With DFT-HSE06, we obtain for niobium at a substitutional site in Ge (uncharged, 1 unpaired e⁻, niobium relaxed to a quasi-interstitial position beside the vacated site) (remark: rough, as its electronic state depends on the k-points) a d(Nb–Ge) for the nearest Ge atom among the neighbours of Nb and of its original site of 2.52 Å, a radial force constant for the shortest Nb–Ge contact (counting Ge atoms neighbouring Nb or its unrelaxed site) of 8.6 eV/Å², a Nb–Ge distance for the 2nd nearest Ge atom among the neighbors of Nb and of its initial site of 2.63 Å, a Nb–Ge stretching force constant for the 2nd nearest Ge atom among the neighbors of Nb and of its initial site of 4.7 eV/Å², a d(Nb–Ge) for the 3rd–5th closest Ge atoms among the neighbours of Nb and of its original site of 2.64 Å and a stretching constant k(Nb–Ge) for the 3rd–5th nearest Ge among atoms neighboring Nb or its starting site of 5.6 eV/Å².